Computed values

We ran r2SCAN+rVV10 on Y2SnSe4 (Pmm2) and found that its formation energy is -1.62 eV/atom.
We ran r2SCAN on Na2ZnOF2 (Cmc21) and found that its formation energy is -2.33 eV/atom.
We ran r2SCAN+U on Ni3Fe2GeO8 (R-3m) and found that its formation energy is -1.58 eV/atom.
We ran r2SCAN on Rb2SrTc2O5F2 (I4/mmm) and found that its formation energy is -2.36 eV/atom.
When ordered Na0.5Li0.5MgP (#216) is calculated with r2SCANh, the formation energy is -0.79 eV/atom.
When SrCe5Ni3 (#123) is calculated with r2SCAN, the formation energy is -0.02 eV/atom.
We ran r2SCAN on Ga6Se (#2) (NM calculation) and found that its formation energy is -0.10 eV/atom.
When LiNbO3-type MnSnO3 is calculated with r2SCAN+U, the formation energy is -1.97 eV/atom.
We ran r2SCAN on TiOs3 (#166) and found that its formation energy is 0.06 eV/atom.
When Nd2PdPb (#14) is calculated with r2SCAN, the formation energy is -0.79 eV/atom.
We ran r2SCAN on MgMn2Rh2P4 (#11) and found that its formation energy is -0.60 eV/atom.
We ran r2SCAN+U on NiW2O6 (#225) and found that its formation energy is -1.68 eV/atom.
We ran r2SCAN on cubic perovskite CaCoH3 and found that its formation energy is -0.52 eV/atom.
We ran r2SCAN+U on Na2CoO3 (#36) and found that its formation energy is -1.38 eV/atom.
When Co3ZrO5 (#7) is calculated with r2SCAN+U, the formation energy is -2.08 eV/atom.
When MoCo3Ni3 (Imm2) is calculated with r2SCAN, the formation energy is 0.04 eV/atom.
We ran r2SCAN+rVV10 on Pt3CTe (#2) and found that its formation energy is -0.07 eV/atom.
When MgIn (#88) is calculated with r2SCAN, the formation energy is -0.09 eV/atom.
We ran r2SCAN on La2V2Ge3 (#71) and found that its formation energy is -0.62 eV/atom.
When NaSrCd2GeBi (#11) is calculated with r2SCAN, the formation energy is -0.45 eV/atom.
When La3AgO5 (#11) is calculated with r2SCAN, the formation energy is -3.07 eV/atom.
When Cr2ZnGe (#140) is calculated with r2SCAN, the formation energy is 0.01 eV/atom.
When Si3As2S3 (#5) is calculated with r2SCAN+rVV10, the formation energy is -0.42 eV/atom.
When In2TaO5 (#13) is calculated with r2SCAN, the formation energy is -2.29 eV/atom.